Compound & Space group & Method & Result \\
\hline
tetragonal AlCuMn & P4/nmm & GGA-PBEsol & volumetric mass density 6.901 g/cm3; average distance from each atom to its closest neighbor 2.451 Å; unit-cell edge length a 2.829 Å; unit cell dimension c 8.747 Å; mean Cu-site bond distance (CN = 14) 2.657 Å \\
monoclinic AlTl$_{2}$La$_{3}$ & C2/m & r²SCAN & volumetric mass density 7.773 g/cm3; average distance from each atom to its closest neighbor 3.381 Å; mean separation ⟨d⟩ between aluminum and its 8 closest neighbors 3.386 Å \\
tetragonal GaZnZr$_{2}$Sc$_{4}$C$_{2}$ & I4/mmm & r²SCAN & volumetric mass density 4.825 g/cm3; average distance from each atom to its closest neighbor 2.417 Å; unit-cell edge length a 6.291 Å; unit cell dimension c 9.068 Å; mean separation ⟨d⟩ between gallium and its 12 closest neighbors 3.166 Å; mean separation ⟨d⟩ between zinc and its 12 closest neighbors 3.166 Å \\
LiHfIrPb & F-43m & r²SCAN & volumetric mass density 14.09 g/cm3; average distance from each atom to its closest neighbor 2.818 Å; unit-cell edge length a 6.508 Å; mean Pb-site bond distance (CN = 8) 2.818 Å \\